DFT results

We ran r²SCAN molecular dynamics on the recoil ejection of Hf from the surface of initially bare amorphous HfO2, then modified (O replaced by 2 F: 0.8 per nm²) (kick along the outward normal to the Hf atom, which has 5 Hf-O and 1 Hf-F bonds to the surface and lies 1.08 Å below the highest atom, 1.19 nm² cell at 0 K, one trajectory after a recoil of 19.77 eV, the departing fragment being the kicked atoms with any ligands that hung on them, less any that have broken away) (remark: a learned potential made the glass) and found that its rise of the departing fragment at 12.97 fs is 0.59 Å, its rise of the departing fragment at 23.71 fs is 1.03 Å, its rise of the departing fragment at 37.94 fs is 1.56 Å, its rise of the departing fragment at 51.05 fs is 2.01 Å, its rise of the departing fragment at 67.38 fs is 2.55 Å and its rise of the departing fragment at 84.94 fs is 3.04 Å.
When the recoil ejection of AlF from the surface of fluorinated α-Al2O3(0001), with 15.3 bridging F per nm², then modified (O replaced by 2 F: 2.2 per nm²) (single trajectory, 13.36 eV kick to the whole AlF group along the outward normal (4 Al-F surface bonds, Al 1.34 Å below the topmost atom), 1.37 nm² cell at 0 K, fragment taken as the kicked atoms with the ligands they carried, less any lost on the way) is calculated with r²SCAN molecular dynamics, the rise of the departing fragment at 7.25 fs is 0.53 Å, the rise of the departing fragment at 14.82 fs is 1.03 Å, the rise of the departing fragment at 23.25 fs is 1.51 Å, the rise of the departing fragment at 35.69 fs is 2.07 Å, the rise of the departing fragment at 48.05 fs is 2.52 Å and the rise of the departing fragment at 61.67 fs is 3.05 Å.